Computed values

formula  symmetry  system  functional  mean width of the phonons, as a share of their frequency, at 300 K by the Boltzmann equation in r2SCAN [%]  share of the lattice thermal conductivity that is tunnelling between modes at 300 K by the Boltzmann equation in r2SCAN [%]
Y12Fe5Pb  Immm  temperature: 300  Boltzmann equation in r²SCAN  1.54  10.51